compound; space group; expt.; method; formation energy [eV per atom]
GaPd6La2Si; Pmmn; -; r²SCAN; -0.83
TaRbCl6; C2/c; TaRbCl6 (phase not stated): formation enthalpy -1363.9 kJ/mol (single crystal, 298 K); r2SCAN+rVV10; -1.89
Sc3Al4Si2; P-62m; -; r²SCAN; -0.54
CuTiHf4; P4/mmm; -; r²SCAN; -0.02